DFT results

With r2SCAN+rVV10, we obtain for TiS3(001) grown on SrCl2(110) a work of interfacial separation of 0.32 J m-2, a minimum atom–atom distance between film and substrate of 3.21 Å and an interface dipole (ID) of -0.08 eV.
Calculations on GaP(110) grown on Si(110), lattice match 2 with r2SCAN+rVV10 yield a work of separation (WoS) of 2.05 J m-2, a d_min across the interface of 2.29 Å and an interfacial dipole step Δ_dip of -0.19 eV.
Calculations on β-MoTe2(001) grown on AgScO2(0001) with r2SCAN+rVV10 (remark: this method failed a lab check: work of separation) yield a work of interfacial separation of 1.14 J m-2.
With r2SCAN+rVV10, we obtain for ZnSb2O6(100) grown on Ge(100) a work of interfacial separation of 2.02 J m-2, a minimum atom–atom distance between film and substrate of 1.71 Å and an interface dipole (ID) of 2.39 eV.
Calculations on Pm-3m YPt3(100) on P63/mcm Hf5Si3(10-10) with r2SCAN+rVV10 yield a work of interfacial separation of 5.45 J m-2, a minimum atom–atom distance between film and substrate of 2.30 Å and a ΔΦ (YPt3 relative to Hf5Si3) of 1.53 eV.
Calculations on CuAlSe2(110) grown on ZrGeTe4(010) with r2SCAN+rVV10 yield a work of interfacial separation of 0.31 J m-2, a minimum atom–atom distance between film and substrate of 2.77 Å and an interface dipole (ID) of 0.65 eV.
Calculations on BaWO4(101) grown on SrZn2As2(0001) with r2SCAN+rVV10 yield a work of interfacial separation of 0.55 J m-2, a minimum atom–atom distance between film and substrate of 2.05 Å and an interface dipole (ID) of -1.65 eV.
With r2SCAN+rVV10, we obtain for Sr3V2O8(01-12) grown on t-ZrO2(001) a work of interfacial separation of 1.04 J m-2, a minimum atom–atom distance between film and substrate of 2.15 Å and an interface dipole (ID) of -1.75 eV.
With r2SCAN+rVV10, we obtain for NiAl(110) on TaN-ended TaN(10−11) (tungsten carbide structure) a work of separation (WoS) of 2.73 J m-2, a metal–substrate work of adhesion Wa (not exceeding 2σ_metal) of 2.73 J m-2, an equilibrium contact angle of 68 deg and a metal–substrate distance of 2.17 Å.
With r2SCAN+rVV10, we obtain for Fm-3m ZrO2(111) on Pnma SrGd2O4(100) a work of interfacial separation of 1.22 J m-2, a minimum atom–atom distance between film and substrate of 2.00 Å and an interface dipole (ID) of 1.87 eV.
With r2SCAN+rVV10, we obtain for P63/mmc Er(10-10) on Pm-3n Nb3Sn(100) a work of interfacial separation of 3.10 J m-2, a minimum atom–atom distance between film and substrate of 2.81 Å and a ΔΦ (Er relative to Nb3Sn) of -0.09 eV.
Calculations on Bi(0001) grown on GaAs(110) with r2SCAN+rVV10 (remark: this method failed a lab check: work of separation) yield a work of interfacial separation of 0.42 J m-2.
With r2SCAN+rVV10, we obtain for Cu2O(110) grown on La2Hf2O7(110) a work of interfacial separation of 1.33 J m-2, a minimum atom–atom distance between film and substrate of 1.80 Å and an interface dipole (ID) of 1.45 eV.
With r2SCAN+rVV10, we obtain for SrHg(111) grown on As(0001) a work of interfacial separation of 0.80 J m-2, a minimum atom–atom distance between film and substrate of 2.75 Å and a ΔΦ (SrHg relative to As) of -1.40 eV.
With r2SCAN+rVV10, we obtain for BaNb7O9(001) grown on ScPdSb(100) (remark: this method failed a lab check: work of separation) a work of interfacial separation of 0.95 J m-2.
Calculations on P63/mmc MoS2(0001) on P-4m2 AlGaAs2(112) [zincblende (110)] with r2SCAN+rVV10 yield a work of interfacial separation of 0.25 J m-2, a minimum atom–atom distance between film and substrate of 3.43 Å and an interface dipole (ID) of 0.12 eV.
With r2SCAN+rVV10, we obtain for MoB(112) covered by Na(110) a work of separation (WoS) of 1.39 J m-2, a metal–substrate work of adhesion Wa (not exceeding 2σ_metal) of 0.53 J m-2, an equilibrium contact angle of 0 deg and a metal–substrate distance of 2.27 Å.
Calculations on C2/m CuAl(001) on Pm-3m SrZrO3(110) with r2SCAN+rVV10 (remark: this method failed a lab check: work of separation) yield a work of interfacial separation of 1.46 J m-2.
With r2SCAN+rVV10, we obtain for AgAlS2(110) grown on MgGeP2(110) a work of separation (WoS) of 1.58 J m-2, a d_min across the interface of 2.32 Å and an interfacial dipole step Δ_dip of 0.28 eV.
With r2SCAN+rVV10, we obtain for SrSb2O6(10-11) grown on Ta2O5(100) a work of interfacial separation of 1.32 J m-2, a minimum atom–atom distance between film and substrate of 2.01 Å and an interface dipole (ID) of -0.87 eV.
With r2SCAN+rVV10, we obtain for Mo-terminated MoB2(0001) covered by Ir(111) a work of separation (WoS) of 5.62 J m-2, a metal–substrate work of adhesion Wa (not exceeding 2σ_metal) of 5.62 J m-2, an equilibrium contact angle of 21 deg and a metal–substrate distance of 2.27 Å.
Calculations on WSi2(101) covered by Sb(0001) with r2SCAN+rVV10 yield a work of separation (WoS) of 0.83 J m-2, an equilibrium contact angle of 0 deg and a metal–substrate distance of 2.14 Å.
Calculations on CuAlS2(110) grown on La2Zr2O7(110) with r2SCAN+rVV10 yield a work of interfacial separation of 0.92 J m-2, a minimum atom–atom distance between film and substrate of 1.75 Å and an interface dipole (ID) of 1.60 eV.
With r2SCAN+rVV10, we obtain for Si2CN4(100) grown on cubic HfO2(110) a work of interfacial separation of 1.97 J m-2, a minimum atom–atom distance between film and substrate of 1.63 Å and an interface dipole (ID) of 2.00 eV.
With r2SCAN+rVV10, we obtain for I4/mmm TiAl3(112) on Pm-3m PrHg(110) a work of interfacial separation of 2.17 J m-2, a minimum atom–atom distance between film and substrate of 2.78 Å and a ΔΦ (TiAl3 relative to PrHg) of 0.84 eV.
With r2SCAN+rVV10, we obtain for MoB(112) covered by In(101) a work of separation (WoS) of 2.06 J m-2, a metal–substrate work of adhesion Wa (not exceeding 2σ_metal) of 1.03 J m-2, an equilibrium contact angle of 0 deg and a metal–substrate distance of 2.05 Å.
Calculations on LaP(100) grown on orthorhombic SrZrO3(010) with r2SCAN+rVV10 yield a work of interfacial separation of 2.04 J m-2, a minimum atom–atom distance between film and substrate of 2.56 Å and an interface dipole (ID) of 1.04 eV.
With r2SCAN+rVV10, we obtain for Ti9Se2(010) grown on KPrTe2(10-14) (remark: this method failed a lab check: work of separation) a work of interfacial separation of 0.98 J m-2.
Calculations on Im-3m V(110) on C2/c MgGeO3(11-1) with r2SCAN+rVV10 (remark: this method failed a lab check: work of separation) yield a work of interfacial separation of 3.36 J m-2.
With r2SCAN+rVV10, we obtain for BeO(10−10) covered by CuAu(101) (remark: this method failed a lab check: a work of adhesion's change between two substrates) a work of separation (WoS) of 0.56 J m-2, a metal–substrate work of adhesion Wa (not exceeding 2σ_metal) of 0.56 J m-2 and an equilibrium contact angle of 127 deg.
With r2SCAN+rVV10, we obtain for Pm-3m YMg(110) on Im-3m W(110) a work of interfacial separation of 3.18 J m-2, a minimum atom–atom distance between film and substrate of 2.78 Å and a ΔΦ (YMg relative to W) of -1.31 eV.
Calculations on Cs2ZrCl6(110) grown on ZrS3(001) with r2SCAN+rVV10 yield a work of interfacial separation of 0.16 J m-2, a minimum atom–atom distance between film and substrate of 3.57 Å and an interface dipole (ID) of 0.04 eV.